Simulation summary

According to PBEsol + Boltzmann transport, hydrogen adsorption system on fcc iridium (100) with one adsorbed atom per cell (surface area per cell: 118 Å²) (remark: the same calculation in r2SCAN missed its lab check) has a non-specularity 1 − p of electron scattering (0 if specular) of 0.312, a surface-scattering contribution to the resistivity–thickness product per surface, thick-film limit of 2.29 μΩ cm nm, an effective diffuse-scattering area per defect of 5.8 Å² and an added resistivity × thickness versus the clean surface, scaled to one defect per nm² of 0.42 μΩ cm nm.